Calculated properties

Formula, Symmetry, System, Method, Result
hexagonal KZn4SbO7, "P63mc, #186", at 600 K, r²SCAN, cubic forces at classical thermal displacements percent of harmonic 25; four phonon percent of heat carrying phonons scattering 26; tunnelling percent of conductivity 24
BaVTeO6, P-31c, -, r2SCAN and HSE06, static dielectric constant 11.7